{"compound": "C (carbon)", "space_group": "Fd-3m", "system": "Ni substitutional, charge 0, spin 1, about C3v symmetry, nucleus: Ni with 4 C at 1.76 to 1.77 Å, part of the defect and with the most spin", "method": "HSE06", "remark": "transition-metal guests' couplings missed their lab check; much of the isotropic part may be the PAW potential's error; the orbital term is left out, and may be large", "⁶¹Ni isotropic hyperfine coupling constant a_iso [MHz]": 19.9}